Within DFT (PBEsol), RhSbS [Pmn21] is found to have an elastic Debye temperature of 376.0 K.
tetragonal Al5AsP2Sb2 [I-4m2] was studied in DFT (PBEsol), where its elastic Debye temperature equals 364.6 K.
tetragonal MgAg2HfSe4 (magnesium silver hafnium selenide) [I-4] was studied in DFT (PBEsol), where its elastic Debye temperature equals 146.9 K.
rhombohedral CaCu2In intermetallic [R-3m] was studied in DFT (PBEsol), where its elastic Debye temperature equals 262.9 K.
trigonal Ag2Au intermetallic [P-3m1] was studied in r2SCAN meta-GGA, where its elastic Debye temperature equals 186.6 K.
NiAs-type NbS was studied in r2SCAN meta-GGA, where its elastic Debye temperature equals 527.0 K.
Within r2SCAN meta-GGA, monoclinic Pb3SSe3Zn [Cm] (using the Pb3CdSSe3 cell parameters) is found to have an elastic Debye temperature of 159.0 K.
Within MACE-MPA-0 (machine-learned potential), orthorhombic Mn5Pt intermetallic [Cmmm] is found to have an elastic Debye temperature of 384.0 K.
MgCd2ZnS4 [P-42m] was studied in DFT (PBEsol), where its elastic Debye temperature equals 268.4 K.
SnGe2 [C2221] was studied in GFN1-xTB (tight binding) (remark: doubtful: it relaxed to a cell whose proportions differ from the given one's by over 8%), where its elastic Debye temperature equals 230.5 K.
rhombohedral BiCuO2 (bismuth copper oxide) [R-3m] was studied in r2SCAN meta-GGA, where its elastic Debye temperature equals 218.2 K.
Within DFT (PBEsol), tetragonal V2Al intermetallic [I4/mmm] is found to have an elastic Debye temperature of 598.4 K.
Within rVV10, cubic UIn3 intermetallic [Pm-3m] (remark: not the ground state) is found to have an elastic Debye temperature of 225.3 K. Measurements on it find a Debye temperature of 174 K (AuCu3 type, powder, 0 K, calorimetric, approximate, not corrected for antiferromagnetic contribution, low-temperature specific heat).
Within MACE-MPA-0 (machine-learned potential), monoclinic AgVI4 (silver vanadium iodide) [C2] is found to have an elastic Debye temperature of 68.04 K.
Within PET-OMAD-S (machine-learned potential), orthorhombic BaRuN3 (barium ruthenium nitride) [Cmcm] is found to have an elastic Debye temperature of 271.7 K.
Within r2SCAN meta-GGA, CaNiGe2 [Cmcm] is found to have an elastic Debye temperature of 349.0 K.